Task: estimate the DFT-r2SCAN result for GaAl$_6$Sb$_7$ in R3m.
Answer: lowest zone-center optical phonon frequency (negative if imaginary) 29.76 cm⁻¹, lattice thermal conductivity at 300 K, averaged over x, y and z 40.49 W/(m K), phonon thermal conductivity κ$_{ph}$ in the plane normal to c at 300 K 44.30 W/(m K), c-axis component of the lattice thermal conductivity tensor at 300 K 32.89 W/(m K) and Tr(κ$_L$)/3 at 300 K with zero isotopic mass variance 41.75 W/(m K)